Computed values

## gaseous InH2Ph, name: dihydrido(phenyl)indium
G0W0@ωB97X-D3(BJ)//ωB97X-D3(BJ) results
remark: not checked against measurements
negative of the energy of occupied level 2 relative to vacuum, counted from the highest, degenerate levels grouped: 9.7 eV
negative of the energy of occupied level 3 relative to vacuum, counted from the highest, degenerate levels grouped: 10.5 eV
negative of the energy of occupied level 4 relative to vacuum, counted from the highest, degenerate levels grouped: 12.1 eV
negative of the energy of occupied level 5 relative to vacuum, counted from the highest, degenerate levels grouped: 12.5 eV
negative of the energy of occupied level 6 relative to vacuum, counted from the highest, degenerate levels grouped: 13.0 eV
negative of the energy of occupied level 7 relative to vacuum, counted from the highest, degenerate levels grouped: 14.3 eV

## gaseous Mg(CF3)Cl, name: chloro(trifluoromethyl)magnesium
G0W0@ωB97X-D3(BJ)//ωB97X-D3(BJ) results
remark: not checked against measurements
negative of the energy of occupied level 2 relative to vacuum, counted from the highest, degenerate levels grouped: 12.0 eV
negative of the energy of occupied level 3 relative to vacuum, counted from the highest, degenerate levels grouped: 13.2 eV
negative of the energy of occupied level 4 relative to vacuum, counted from the highest, degenerate levels grouped: 14.7 eV
negative of the energy of occupied level 5 relative to vacuum, counted from the highest, degenerate levels grouped: 15.3 eV
negative of the energy of occupied level 6 relative to vacuum, counted from the highest, degenerate levels grouped: 16.3 eV
negative of the energy of occupied level 7 relative to vacuum, counted from the highest, degenerate levels grouped: 18.6 eV